First-principles data

According to r2SCAN+rVV10//rev-vdW-DF2, N₂H₄(ads) → NH₂NH(ads) + H(ads) on Ir(111) at a CH₂CHCH₂ precoverage of 2.9 nm⁻² (A = 1.03 nm²) (remark: the same calculation in rev-vdW-DF2 missed its lab check on clean surfaces' barriers) has a forward barrier Ea,fwd, referenced to the adsorbed reactant of 0.62 eV and a coverage-induced shift of the transition-state energy from its clean-surface value, both relative to the gas phase of 0.55 eV.
According to r2SCAN+rVV10, a surface O atom (bonded to 3 Ti, and to Ti of the adsorbate; 1.2 Å below the adsorbate-free surface's top heavy atom) beside the adsorbed product of the step TiCl4 → TiCl3* + Cl* on TiO₂(110) (rutile, clean surface) (0.87 nm⁻² coverage) (remark: the product may have lower forms) has a minimum O–Ti bond length of 1.97 angstrom, a largest bonded O–Ti distance of 2.17 angstrom and an oxygen–titanium bond distance to the adsorbate of 2.24 angstrom.
At the B2GP-PLYP-D3(BJ)//ωB97X-D3(BJ) level, the gas-phase dissociative ionization e⁻ + PtCp2 → PtCp + Cp⁺ + 2 e⁻ (remark: not checked against measurements) shows a 0 K thermochemical limit for the reaction of 11.91 eV.
According to r2SCAN with a full core hole, an O atom (of a hydroxyl; neighbours Zn at 1.94 Å (which has 4 O), In at 2.07 Å (6 O); H at 1.001 Å; 1.0 Å from the defect) at interstitial H (charge +1; as a hydroxyl; nearest metals Zn at 2.4 Å, Zn at 2.5 Å, In at 2.6 Å, In at 2.9 Å and Zn at 2.9 Å) in amorphous In-Zn oxide (In:Zn = 1:3) (1 eV broadening, energy scale calibrated to ZnO's measured peak) (remark: such values missed their lab check; a learned potential made the glass; includes a lasting rearrangement of the glass) has a leading-edge position of the O K-edge XAS at σ_abs = 0.25 Mb of 533.20 eV, a spectral centroid Ec of the oxygen K-edge absorption in the range 528 to 548 eV of 539.61 eV, a X-ray absorption peak energy Ep (O K edge, 1st of 2 peaks) of 536.9 eV and an O K-edge XAS peak position (peak 2 of 2) of 538.9 eV.
According to DFT (r2SCAN), amorphous Zr₂Al₂O₇ with one added Sn atom (energetically preferred site of each cell, arithmetic mean over cells) (remark: not checked against measurements; a learned potential made the glass; charge or spin leaves the guest in some cells; a charge between them is left out, as it didn't stay on the guest) has a (+2/0) defect level above the top of the valence band of 3.18 eV.
At the rev-vdW-DF2 level, the reaction H₂O₂* + O* → OOH* + OH* on Mo(110) precovered with 10.7 O per nm² (A = 1.12 nm²) (remark: this method missed its lab check on clean surfaces' barriers; an adsorbed state may be short-lived; the layer has a lower arrangement that the search missed; the layer rearranges into a higher form than its reference, and a lower one may exist; only an estimate, as no saddle converged) shows an Ea relative to separately adsorbed reactants of 0.53 eV.
According to hybrid DFT (HSE06), the complex formed by lanthanum on the zirconium site and tantalum on the zirconium site in monoclinic zirconia (#14) (charge +1, spin 1/2, about C1 symmetry, nucleus: O with 1 Ta at 2.02 Å, 1 Zr at 2.08 Å, 1 O at 2.09 Å and 1 La at 2.40 Å, 2.09 Å from the atom with the most spin) (remark: a lower, rearranged state exists) has an isotropic ¹⁷O hyperfine constant A_iso of -58.3 MHz, an electron–nuclear dipolar coupling constant T for ¹⁷O (A∥ = A_iso + 2T) of -65.6 MHz, a quadrupolar coupling constant χ of oxygen-17 of -6.02 MHz, a ηQ of 0.69, a Voronoi spin population of the atom of 0.392 electrons and a s-projected spin magnetization within the atom's PAW sphere of 0.010 electrons.
According to harmonic transition-state theory on rev-vdW-DF2, *Rh(CH₃)(PF₃)₂ + *H → *Rh(PF₃)₂ + *CH₄ on Rh(100) (remark: this method missed its lab check on barriers; a ligand is bound by another atom than usual; the barrier may be far too high, as the path may not begin at the reactant's lowest pose) has a log10 of the reverse rate constant in s⁻¹ at 300 °C, per site at unit coverages of 5.5.
At the r2SCAN+rVV10 level, the reaction O-Co(C5H5)* + H2S → O-Co(SH)* + CpH (co-reactant's ligand exchange; following O-H* + CoCp2 → O-Co(C5H5)* + CpH; the grafted Co is bonded to one O and one OH of the surface) on hydroxylated (101) surface of α-cristobalite SiO₂, 4.9 OH nm⁻², all single silanols (surface supercell of 1.63 nm²) (remark: the reference surface isn't in its lowest form) shows an interatomic distance of the newly created Co-S bond in the reaction product of 2.19 angstrom.
At the DD-PBE0 on HSE06 geometries level, the complex formed by magnesium on the gallium site and zinc on the gallium site in gallium phosphide (charge -1, spin 1/2, about Cs symmetry, nucleus: P with 4 Ga at 2.35 to 2.37 Å, 3.73 Å from the atom with the most spin, mean of 2 alike) (remark: probably depends on the cell's size) shows a Voronoi spin population of the atom of 0.028 electrons.
According to HSE06 on r2SCAN geometries, an O atom (bonded to 4 Zn; 2.67 Å from the defect) at an O vacancy (charge +2; the missing O was bonded to 4 Zn; nearest metals Zn at 1.9 Å, Zn at 1.9 Å, Zn at 2.1 Å, Zn at 2.3 Å and Zn at 3.4 Å) in amorphous In-Zn-O with In:Zn = 1:5 (remark: such values missed their lab check; a learned potential made the glass; includes a lasting rearrangement of the glass; the sign means little, as η is near 1) has an oxygen-17 quadrupolar coupling C_Q of 3.67 MHz.
At the rev-vdW-DF2 level, SiClCH₂CHCH₂(a) → CH₂CHCH₂(a) + SiCl(a), CoSi₂(110), Co/Si termination (remark: this method missed its lab check; the surface itself rearranges) shows a forward barrier Ea,fwd, referenced to the adsorbed reactant of 1.10 eV.
According to r2SCAN-D4//ωB97X-D3(BJ), an intermediate species in the gas-phase formation of Y(SiClF₂)Cl₂ from YCl₃ and SiF₂ via insertion (off-pathway species, S = 0, with both reactant-side and product-side bonds) (remark: not checked against measurements) has a ΔH(298 K) relative to separated reactants of -118.8 kJ mol⁻¹.
According to DD-RSH-CAM, interstitial C in luzonite Ga3AlAs4 (P-43m) (an ordered alloy) (remark: a lower state may be missing; this method missed its lab check on levels) has an E_ZPL (hole capture, initial charge -1) of 1.09 eV, a structural relaxation energy after a defect of charge -1 captures a hole of 0.35 eV, a mean phonon energy of the q → q + 1 hole-capture transition with q = -1 of 38 meV, a HR factor S, lower limit (h⁺ capture, charge state -1) of 9.4, a classical hole capture barrier from the configuration coordinate diagram (initial charge -1) of 0.38 eV and a luminescence band maximum for radiative capture of a hole by the defect with charge -1 of 0.73 eV.
At the DFT (r2SCAN) level, N on O's site next to Sr on Hf's site in monoclinic HfO2 (P21/c) (charge -1, on the O site with 3 Hf at 2.04 to 2.14 Å) (remark: such values missed their lab check) shows an initial-state O 1s BE shift vs. pristine bulk (one atom at 3.1 Å from the defect center, lower-valued of 2 distinct environments there) of -0.60 eV, an initial-state O 1s core-level shift (CLS, binding-energy scale) from pristine bulk for one atom in the shell 3.1 Å from the defect center, higher in value of the shell's 2 site classes of -0.51 eV, an O 1s initial-state CLS (binding-energy scale, perfect-crystal reference) of one atom at a distance of 3.5 Å from the defect centre of -0.26 eV, an initial-state O 1s BE shift vs. pristine bulk (one atom at 3.9 Å from the defect center, lower-valued of 2 distinct environments there) of -0.71 eV and an initial-state O 1s core-level shift (CLS, binding-energy scale) from pristine bulk for one atom in the shell 3.9 Å from the defect center, higher in value of the shell's 2 site classes of -0.65 eV.
At the PBE0-D3(BJ)//ωB97X-D3(BJ) level, gaseous Fe(CO)2(NO)2 (name: dicarbonyldinitrosyliron) (remark: not checked against measurements) shows an ionization energy without geometry relaxation of 8.14 eV.
At the r2SCAN with HSE06 band edges + a hydrogenic model with r2SCAN's band mass level, silicon on the gallium site in Ga₇AlAs₈ (#216) (ordered alloy structure, 4a position with 4 bonds to As averaging 2.46 Å in the host, growth conditions minimizing the defect formation energy, μ − μ(element) = -0.16 eV for Si and -0.82 eV for Ga) (remark: not checked against measurements) shows a formation energy E_f of the defect with charge 0 for a Fermi level at the top of the valence band of 1.08 eV.
According to r2SCAN+rVV10 with HSE06 band edges, manganese in an interstitial position in hexagonal cadmium sulfide (dopant-favourable growth limit, μ_Mn − μ_Mn(elemental) = -0.76 eV) (remark: a lower state may be missing; not checked against measurements) has a formation energy E_f of the defect with charge +2 for a Fermi level at the top of the valence band of -1.49 eV, a formation energy E_f of the defect with charge +1 for a Fermi level at the top of the valence band of 0.47 eV and a formation energy (EF = Eg/2) of 0.74 eV.
According to HSE06//r2SCAN+rVV10, the reconstructed clean β-Si₃N₄(0001) surface after adsorption of 2.7 Cl/nm² (cell area 1.50 nm²) (remark: a rebuilt layer, which a real surface needn't reach) has an E_VBM − E_vac for the upper half of the slab of -6.17 eV and an E_CBM − E_vac for the slab's top half of -3.59 eV.
At the DFT (r2SCAN) level, a free-standing (110) nanofilm (thickness 0.88 nm) of Os₂Al₃ (#139) (4 atomic layers thick, [11̄0] transport direction, T = 300 K) (remark: not checked against measurements) shows a Sharvin conductance per unit width of 8.20 G₀/nm, an area-specific ballistic conductance G_bal/A of 0.723 ×10¹⁵ S/m², an area-normalized ballistic conductance relative to bulk of 1.30 and an electrical conductivity normalized to the bulk value for the same constant relaxation time of 0.725.
According to r2SCAN ΔSCF on r2SCAN+rVV10 geometries, a C atom (bonded to H and 2 O, and to O of the surface) of intact adsorbed HCOOH on pristine (010) facet of β-phase Ga₂O₃ (0.73 nm⁻² coverage) (remark: its lab check passed, but had no case like this; the surface is metastable, as it has a lower form; at best metastable, as a reacted form is lower; a bond of the surface opens) has a binding energy Eb of the carbon 1s level with respect to the vacuum level of the surface without adsorbates (calibrated to one measured line) of 294.78 eV.
At the DD-PBE0 on HSE06 geometries level, Mg on Al's site next to Zn on Al's site in wurtzite AlN (P63mc) (charge +1, spin 3/2, about C1 symmetry, nucleus: N with 2 Al at 1.87 Å, 1 Zn at 2.00 Å and 1 Mg at 2.04 Å, 3.31 Å from the atom with the most spin) (remark: the ground state is unsure) shows an isotropic hyperfine parameter A_iso of ¹⁴N of 4.43 MHz, a nitrogen-14 anisotropic hyperfine parameter (A∥ − a)/2 of 8.31 MHz, a quadrupolar coupling constant CQ for nitrogen-14 of 4.77 MHz and a Voronoi spin population of the atom of 0.549 electrons.
At the rev-vdW-DF2 level, atomic Cl adsorbed on Si-terminated tetragonal WSi2(112) precovered with 14.5 F per nm² (1.24 nm² cell) (remark: this method missed its lab check on clean surfaces; the surface itself rearranges; the layer rearranges into a lower form than its reference; the layer has a lower arrangement that the search missed; may include a further rebuilding of the surface) shows an adsorption energy, with more negative values meaning stronger binding of -2.76 eV.
According to DFT (r2SCAN), F diffusion along the coincidence-site-lattice interface between Rh(111) and Al-terminated α-Al₂O₃(0001) (surface cell ratio 3:1, misorientation 30°, ε1 = -2.2% and ε2 = -2.2% in Al₂O₃) (remark: this method missed its lab check; an idealized interface; some host atoms leave their sites in the lowest form; the cell's two interfaces act on each other across the thin layer) has an E_seg relative to the most stable bulk Rh site (negative = bound) of -2.66 eV.